Computed values

When neutral antisite Os on the Hf sublattice in OsHfP (P31m, #157) (cell size N_atoms = 27) is calculated with DFT-PBEsol, the N(E) within ~0.4 eV of EF is 0.424 states/eV per atom.
We ran r2SCAN+SOC on a neutral interstitial C atom in Nb₃HfCa₄N₈ (R3̄m, #166) (cell size N_atoms = 32) and found that its N(E) within ~0.4 eV of EF is 0.219 states/eV per atom.
When neutral antisite Au on the Sb sublattice in In₂Au₄SbBi (I4/mmm, #139) (cell size N_atoms = 32) is calculated with DFT-r2SCAN, the N(E) within ~0.4 eV of EF is 0.397 states/eV per atom.
We ran DFT-r2SCAN on a substitutional Si impurity at the Al site in AlMoV₆ (Amm2, #38) (1 out of 4) and found that its N(E) within ~0.4 eV of EF is 1.044 states/eV per atom.